crystal & space group & case & functional & remark & result \\
\hline
Th$_{4}$N$_{3}$ & I4/mmm, #139 & neutral N-site vacancy (VN) & r²SCAN & - & total magnetic moment difference (cell with one vacancy minus perfect cell) 0.00 μ_B \\
TiFeBiSrO$_{6}$ & R3, #146 & - & r²SCAN+U+rVV10 & - & net magnetization 0.0 Bohr magnetons per atom \\
Al$_{2}$Ca$_{5}$Sb$_{6}$ & Pbam, #55 & interstitial H atom (H$_{\mathrm{i}}$) & r²SCAN+rVV10, against HSE06's band edges & - & deepest defect energy level (above the VBM or below the CBM, whichever is closer) 0.13 eV; donor level below the CBM 0.50 eV; acceptor charge transition level referenced to the VBM 0.13 eV; H⁺ interstitial formation energy at the valence band edge 1.35 eV \\
AgCuAl2Te4 & I-4 & - & a search for surface states (r²SCAN) & may differ on a face or cut of like energy & calculated energy depth to which empty surface states extend into the bandgap 0.00 eV; calculated energy by which filled surface states extend into the bandgap 0.00 eV; calculated part of the energy gap E$_{g}$ taken up by surface states 0.00 eV \\
Zr$_{3}$CaSr$_{2}$O$_{9}$ & P4/mmm, #123 & (001) face & r²SCAN+rVV10 & a learned potential puts a cut that couldn't be used 0.48 J/m² lower; the crystal distorts in a learned potential & depth of the conduction band minimum below the vacuum level in semilocal DFT 1.06 eV; ionisation potential from a semi-local functional 4.96 eV \\
Ga$_{6}$Zr$_{5}$Sc$_{5}$ & Cm, #8 & - & r²SCAN & - & volume per atom 21 Å3/atom \\
Zr$_{3}$Hf$_{4}$N$_{8}$ & C2/m, #12 & dilute C impurity & LDA & - & ΔH$_{sol}$(C on N site) 1.55 eV; E$_{sol}$(C_N) at the solubility limit 1.55 eV; ΔV per C-for-N substitution 2.5 Å³ \\
RaGe$_{7}$N$_{10}$ & Pc, #7 & - & r²SCAN & - & volume per atom 14 Å3/atom \\
Ta$_{2}$MgBa$_{3}$O$_{9}$ & P6$_{3}$/mmc, #194 & - & r²SCAN & - & G-modulus 62 GPa; Young's modulus (Y) 158 GPa \\
InSb$_{2}$Se$_{4}$ & R-3m, #166 & - & r²SCAN+rVV10 & - & net magnetization 0.0 Bohr magnetons per atom \\
Sr2N & R-3m & - & r²SCAN+rVV10 & - & barrier height for layer gliding 0.64 meV/Å^2; sliding energy barrier (higher value if there are two interlayer gaps) 0.64 meV/Å^2 \\
Mn$_{2}$Sc & Cmcm, #63 & - & r²SCAN & - & enthalpy of formation -0.1 eV/atom \\
BiSnRh$_{2}$ & P-6m2, #187 & (10-10) face & the study of adsorption in BEEF-vdW (on RPBE's structures) & - & Bayesian error estimate σ for the adsorption energy of hydrogen (BEEF-vdW) 0.09 eV; BEEF-vdW ensemble standard deviation of the OOH adsorption energy 0.22 eV; σ$_{BEEF}$-vdW(ΔE$_{ads}$(H) − ΔE$_{ads}$(OOH)) 0.20 eV \\
VTi$_{3}$C$_{4}$ & R-3m, #166 & - & r²SCAN & - & G-modulus 208 GPa; Young's modulus (Y) 499 GPa \\
GdAsO4 & I41/a & - & HSE & - & calculated band gap 6.1 eV \\
LiSr2Zn & Amm2 & (001) surface & r²SCAN & - & γ$_{surf}$ 0.4 J/m^2 \\